DFT results

Calculations on trigonal BaEu(OH)2Cl2 (P3m1) with HSE yield a theoretical smallest valence-to-conduction band separation at the same k-point of 2.61 eV. With HSE, we obtain for tetragonal EuB2Se4 (I422) a theoretical smallest valence-to-conduction band separation at the same k-point of 1.89 eV. With HSE, we obtain for reznitskyite (CaMgVO4F) a theoretical smallest valence-to-conduction band separation at the same k-point of 5.50 eV and a theoretical band gap in the presence of spin-orbit coupling of 5.49 eV. Calculations on KHoW2O8 (C2/c) with GW (G0W0 from r2SCAN) (remark: 4f levels left out) yield a theoretical smallest valence-to-conduction band separation at the same k-point of 5.80 eV, a Z factor at the valence band edge of 0.76, a quasiparticle renormalization factor Z at the CBM of 0.80, a theoretical band gap in the presence of spin-orbit coupling of 5.73 eV and a theoretical min. direct gap (incl. SOC) of 5.75 eV. Calculations on Cs2HgOsF6 (C2/m) with HSE yield a theoretical smallest valence-to-conduction band separation at the same k-point of 2.30 eV. With HSE, we obtain for rhombohedral C21H15BiO6 (R3) a theoretical smallest valence-to-conduction band separation at the same k-point of 4.38 eV, a theoretical band gap in the presence of spin-orbit coupling of 4.23 eV and a theoretical min. direct gap (incl. SOC) of 4.25 eV. With HSE, we obtain for orthorhombic Cd2At3Br (Pmm2) a theoretical smallest valence-to-conduction band separation at the same k-point of 2.00 eV, a theoretical band gap in the presence of spin-orbit coupling of 1.18 eV and a theoretical min. direct gap (incl. SOC) of 1.18 eV. Calculations on Fr2CuI4 (P21/m) with r2SCAN+rVV10 yield a theoretical smallest valence-to-conduction band separation at the same k-point of 0.17 eV and a theoretical band gap in the presence of spin-orbit coupling of 0.05 eV. Calculations on orthorhombic EuMgF4 (Cmcm) with HSE yield a theoretical smallest valence-to-conduction band separation at the same k-point of 3.16 eV. With HSE, we obtain for rhombohedral LaAgSeS (R-3m) a theoretical smallest valence-to-conduction band separation at the same k-point of 2.63 eV and a theoretical band gap in the presence of spin-orbit coupling of 2.54 eV. With HSE, we obtain for Li2CaSiO4 (I-42m) a theoretical smallest valence-to-conduction band separation at the same k-point of 7.72 eV and a theoretical band gap in the presence of spin-orbit coupling of 7.23 eV. With HSE, we obtain for cubic LiIn2GaF6 (Fm-3m) a theoretical smallest valence-to-conduction band separation at the same k-point of 3.80 eV and a theoretical band gap in the presence of spin-orbit coupling of 3.78 eV. Calculations on triclinic C14H16N2O8Zn (P-1) with r2SCAN+rVV10 yield a theoretical smallest valence-to-conduction band separation at the same k-point of 2.17 eV. With HSE, we obtain for K2PdS2 (Immm) a theoretical smallest valence-to-conduction band separation at the same k-point of 2.79 eV and a theoretical band gap in the presence of spin-orbit coupling of 2.23 eV. With r2SCAN+rVV10, we obtain for Rb4Ag2BiAs (Amm2) a theoretical smallest valence-to-conduction band separation at the same k-point of 1.30 eV and a theoretical band gap in the presence of spin-orbit coupling of 1.15 eV. Calculations on rhombohedral AlTe (aluminum monotelluride) (R3m) with HSE yield a theoretical smallest valence-to-conduction band separation at the same k-point of 2.42 eV, a theoretical band gap in the presence of spin-orbit coupling of 1.38 eV and a theoretical min. direct gap (incl. SOC) of 2.35 eV. With HSE, we obtain for tetragonal Cu2CrSiS4 (I-42m) a theoretical smallest valence-to-conduction band separation at the same k-point of 1.68 eV. With HSE, we obtain for monoclinic SrAg2TiF8 (P2/m) a theoretical smallest valence-to-conduction band separation at the same k-point of 3.55 eV and a theoretical band gap in the presence of spin-orbit coupling of 3.40 eV. Calculations on monoclinic MgTiF5 (C2/c) with r2SCAN+U yield a theoretical smallest valence-to-conduction band separation at the same k-point of 2.33 eV. With r2SCAN+rVV10, we obtain for monoclinic RbCuSbCl5 (C2/c) a theoretical smallest valence-to-conduction band separation at the same k-point of 1.31 eV and a theoretical band gap in the presence of spin-orbit coupling of 1.17 eV. With HSE, we obtain for trigonal RbCaSbBr6 (P312) a theoretical smallest valence-to-conduction band separation at the same k-point of 3.73 eV, a theoretical band gap in the presence of spin-orbit coupling of 3.44 eV and a theoretical min. direct gap (incl. SOC) of 3.44 eV. With HSE, we obtain for tetragonal K2PtH4 (P4_2/mnm) a theoretical smallest valence-to-conduction band separation at the same k-point of 4.45 eV, a theoretical band gap in the presence of spin-orbit coupling of 4.15 eV and a theoretical min. direct gap (incl. SOC) of 4.16 eV. Calculations on monoclinic C2H10As2N2O4 (C2/c) with r2SCAN+rVV10 yield a theoretical smallest valence-to-conduction band separation at the same k-point of 3.94 eV. Calculations on monoclinic AgCrO4 (C2/m) with HSE yield a theoretical smallest valence-to-conduction band separation at the same k-point of 1.97 eV. Calculations on rhombohedral RaSn3Br8 (R-3m) with HSE yield a theoretical smallest valence-to-conduction band separation at the same k-point of 2.97 eV, a theoretical band gap in the presence of spin-orbit coupling of 2.59 eV and a theoretical min. direct gap (incl. SOC) of 2.90 eV. With HSE, we obtain for monoclinic LiEu2RuO6 (P2_1/c) a theoretical smallest valence-to-conduction band separation at the same k-point of 2.55 eV. With HSE, we obtain for monoclinic Ti2Co2BiSb (Pm) a theoretical smallest valence-to-conduction band separation at the same k-point of 1.25 eV, a theoretical band gap in the presence of spin-orbit coupling of 1.21 eV and a theoretical min. direct gap (incl. SOC) of 1.21 eV. Calculations on monoclinic CsHfSe2F (P2_1/m) with HSE yield a theoretical smallest valence-to-conduction band separation at the same k-point of 2.22 eV, a theoretical band gap in the presence of spin-orbit coupling of 2.12 eV and a theoretical min. direct gap (incl. SOC) of 2.12 eV. Calculations on SrFeF5 (P21/c) with HSE yield a theoretical smallest valence-to-conduction band separation at the same k-point of 5.10 eV. With r²SCAN, we obtain for orthorhombic Li3ClF2 (Immm) a theoretical smallest valence-to-conduction band separation at the same k-point of 7.61 eV. Calculations on monoclinic CdAl4O7 (C2/c) with HSE yield a theoretical smallest valence-to-conduction band separation at the same k-point of 4.92 eV and a theoretical band gap in the presence of spin-orbit coupling of 4.92 eV. With r²SCAN, we obtain for monoclinic YWN3 (Pm) a theoretical smallest valence-to-conduction band separation at the same k-point of 1.27 eV and a theoretical band gap in the presence of spin-orbit coupling of 1.28 eV.